Computed values

| Compound | Symmetry | System | Theory | Remark | Result |
|---|---|---|---|---|---|
| RhSbSe<sub>4</sub> | C2/m | - | r²SCAN | doubtful: it includes the strain energy of another functional's geometry | formation energy -0.40 eV per atom |
| Fe<sub>4</sub>CoSi | P4/mmm | - | r²SCAN | - | net magnetic moment 1.95 μB per atom |
| monoclinic HfTiSnS6 | Cm, no. 8 | isolated sheet, 3 monolayers | DFT-LDA | - | computed smallest direct gap 0.686 eV |
| Ta<sub>2</sub>W<sub>2</sub>C<sub>3</sub>Si(010) | C2/m | 7.7 Å film | HSE12s | - | work function 4.38 eV |
| Mg<sub>5</sub>Pt<sub>3</sub>(101) | I4/mcm | 9.4 Å film | r²SCAN | - | work function 3.67 eV |
| CsNaPH | P3m1 | Ge substituting for P, 11.1% Ge | PBEsol+D3 | - | net spin moment of the cell 1 μB; largest spin moment on one atom 0.136 μB |
| RuS | - | neutral S vacancy in a sheet, 36-atom cell | r²SCAN | - | work function 4.99 eV |
| LiNbFeSn | F-43m | - | r²SCAN | - | formation energy -0.11 eV per atom |